Calculated properties

- Y2FeGa6 (Fm-3m), (111) surface, 9.9 Å film: DFT-HSE06 work function 4.32 eV
- Ba4CaAg (P4/mmm), (110) surface, 5.8 Å film: HISS work function 2.33 eV
- Zr2TiN2 (C2/m), (001) surface, 11.3 Å film: optB88-vdW (remark: doubtful: the pseudopotential, basis or grid may have caused an error) work function 3.11 eV
- (110)-oriented WRhPt3Ni surface (Cmcm), 8.1 Å thick film: AM05 work function 4.86 eV
- Nb2CSSe (P3m1), 2D form, 3L: DFT (LDA) (remark: doubtful) work function 5.27 eV
- (001)-oriented Ti2Nb surface (I4/mmm), 4.4 Å thick film: mTASK work function 2.44 eV
- Rb (rubidium) (I4/mmm), (001) facet, 5.3 Å thick film: WC (remark: doubtful) work function 0.39 eV; vs experiment: Rb (bcc, Im-3m): work function 2.09 eV
- MgSn5 (P-62m), (10-10) surface, 19.7 Å film: DFT (LDA) work function 4.28 eV
- Ti5ZnSb2 (I4/mcm), (101) surface, 6.9 Å film: DFT-HSE06 work function 3.71 eV
- Fe7Co (I4/mmm), (100) surface, 4.0 Å film: DFT-r2SCAN work function 4.85 eV
- IrNiSn4 (P4/mmm), (101) surface, 10.9 Å film: DFT-PBEsol work function 4.31 eV
- (010)-oriented BaIn2Ga surface (Amm2), 5.0 Å thick film: DFT-r2SCAN work function 3.32 eV
- (010)-oriented V5Ge surface (Cmmm), 12.2 Å thick film: DFT-r2SCAN work function 4.93 eV
- (100)-oriented Rh2Pt surface (Pnma), 10.8 Å thick film: HSE12s work function 4.67 eV
- (010)-oriented MoNiB2 surface (P2_1/m), 7.6 Å thick film: DFT-r2SCAN work function 4.93 eV
- (110)-oriented Ca2PdIn surface (P4/mmm), 9.9 Å thick film: DFT-r2SCAN work function 3.03 eV
- (10-10)-oriented C14 ZrV2 surface, 4.5 Å thick film: DFT-PBEsol work function 3.58 eV
- (010)-oriented Sc2TiRu3Si3 surface (Amm2), 5.8 Å thick film: r2SCAN+rVV10 work function 3.94 eV
- (10-10)-oriented D019 MoIr3 surface, 14.2 Å thick film: DFT-PBEsol work function 5.01 eV
- In2Se (Cmcm), (001) surface, 9.0 Å film: SOGGA work function 3.93 eV
- (100)-oriented YTaAl surface (P4/nmm), 4.1 Å thick film: DFT-PBEsol work function 3.51 eV
- (100)-oriented Pd5Zn2Al surface (I4/mmm), 10.0 Å thick film: BEEF-vdW work function 4.70 eV
- TaCu, thin film exposing the (101) face, parent-cubic {221} orientation, thickness of about 10 Å, with replacement of the outermost copper by nickel: DFT-HSE06 work function 4.47 eV
- (100)-oriented Zr4TiZn surface (Cmmm), 10.8 Å thick film: DFT-r2SCAN work function 3.73 eV
- (11-20)-oriented CuZnTe2 surface (P3m1), 6.2 Å thick film: DFT-r2SCAN work function 5.47 eV
- (010)-oriented SrAgAl2Si surface (Imm2), 4.4 Å thick film: r2SCAN+SOC work function 3.45 eV
- (110)-oriented TiNb2As surface (I-4), 14.4 Å thick film: optB88-vdW work function 3.81 eV
- LaIrGe (P63/mmc), (11-20) surface, 6.4 Å film: DFT-r2SCAN work function 3.44 eV
- Hf2Te, thin film exposing the (100) face, about 8 Å thick, with titanium in place of the outermost hafnium: DFT-HSE06 (remark: doubtful) work function 3.65 eV
- (10-10)-oriented Os2B3 surface (P6_3/mmc), 5.1 Å thick film: BEEF-vdW work function 5.42 eV
- (11-20)-oriented InGa2B2Sb5 surface (R3m), 6.1 Å thick film: DFT-PBEsol work function 4.16 eV
- (10-11)-oriented Pd2CuSn4 surface (R-3m), 3.7 Å thick film: DFT-PBEsol work function 4.36 eV